optB88-vdW//rev-vdW-DF2 run on Mo((CH3)3CN)2Cl2 adsorbed on Mo(110) precovered with 9.1 NH per nm², 1.75 nm² cell (remark: the same calculation in rev-vdW-DF2 missed its lab check on clean surfaces; the layer rearranges into a higher form than its reference, and a lower one may exist; the layer has a lower arrangement that the search missed) finished: adsorption energy (negative if bound) = -3.44 eV
rev-vdW-DF2 run on CH₃CH₂I on Ru(0001) precovered with C8H12 (1,5-cyclooctadiene) at 1.3 per nm², 1.59 nm² cell, cod: 1,5-cyclooctadiene (remark: this method missed its lab check on clean surfaces) finished: adsorption energy (negative if bound) = -1.22 eV